Mg3Zn4Ga2 (C2/m) by r2SCAN → Zn 3d electron count per atom (filled states) 10, occupied Zn 3d band center relative to the Fermi level -7.82 eV, Ga 4s electron count per atom (filled states) 1.6, occupied Ga 4s band center relative to the Fermi level -6.75 eV, Ga 4p electron count per atom (filled states) 3.7, occupied Ga 4p band center relative to the Fermi level -3.10 eV
rhombohedral CsCuF$_{6}$ (R$\bar{3}$m, No. 166) by r2SCAN → ΔE(VB1–VB2) 0.00 eV
monoclinic CaRhZn$_{11}$ (C2/m, No. 12) by r2SCAN → electric field gradient V$_{zz}$ at Ca -1.77 ×10²¹ V/m², η of the EFG at Ca 0.19, abs(C$_{Q}$) for Ca 1.75 MHz, highest-frequency Ca NQR line 0.373 MHz
orthorhombic Ti$_{2}$Co$_{3}$Ni$_{3}$ (Pmmm, No. 47) by r2SCAN → volume-normalized absorption cross section of a small nanosphere in water (400–700 nm) 7.4 μm²/μm³, volume-normalized absorption cross section of a small nanosphere in water (700–1350 nm) 2.0 μm²/μm³
Y3BiSb2 (P-3m1) by r2SCAN+rVV10 → elastic stiffness constant C$_{11}$ 114 GPa, elastic stiffness constant C$_{12}$ 32.1 GPa, elastic stiffness constant C$_{13}$ 46.1 GPa, elastic stiffness constant C$_{33}$ 100 GPa, elastic stiffness constant C$_{44}$ 54.7 GPa, elastic stiffness constant C$_{14}$ 19.7 GPa
monoclinic K$_{2}$UZrS$_{4}$ (P2/m, No. 10) by r2SCAN → E$_{f}$ -1.76 eV atom⁻¹
Li2VO2(PO4) (Pna21) by r2SCAN → cell volume per atom 10.2 A^3/atom
orthorhombic LaIrO$_{3}$ (Pnma, No. 62) by r2SCAN → m$_{e}$* along a 1.9 m_0, conduction-band effective mass along c 2.0 m_0, electron effective mass along the b axis 36 m_0
Nb$_{2}$CS MAX phase by r2SCAN → average atomic basin volume of niobium from Bader analysis 12.2 Å³, average atomic basin volume of carbon from Bader analysis 11.6 Å³, average atomic basin volume of sulfur from Bader analysis 19.2 Å³
hexagonal W$_{3}$Te$_{2}$Se$_{4}$ (P$\bar{6}$m2, No. 187) by r2SCAN+rVV10 → electron effective mass in the ab plane 0.32 m_0
orthorhombic FeZr$_{2}$F$_{11}$ (Ibam, No. 72) by r2SCAN+U → largest sphere-integrated spin magnetisation 4.07 Bohr magnetons
orthorhombic NaCuHfTeSe$_{2}$ (Cmcm, No. 63) by r2SCAN → Cu 3d electron count per atom (filled states) 9.7, Cu 3d-band center vs. VBM (occupied states) -3.19 eV, Hf 5d electron count per atom (filled states) 2.7, Te 5s electron count per atom (filled states) 1.8, Te 5s-band center vs. VBM (occupied states) -12.02 eV, Te 5p electron count per atom (filled states) 4.7
orthorhombic Ba$_{3}$AlO$_{4}$F (Pnma, No. 62) by r2SCAN → conduction-band effective mass along c 0.81 m_0, electron effective mass along the b axis 0.96 m_0, m$_{e}$* along a 1.1 m_0
HfTi3Nb (P-1) by r2SCAN → ρλ along the worst axis 23.0 ×10⁻¹⁶ Ω m²
Rb2PaPu2Se6 (C2/m) by HSE06 → computed E$_{g}$ 2.22 eV
monoclinic calcium sulphite (P2$_{1}$/m, No. 11) by r2SCAN → energy above the ground-state hull 101 meV/atom, atomization energy per atom 5.01 eV atom⁻¹, ρ 3.18 g cm⁻³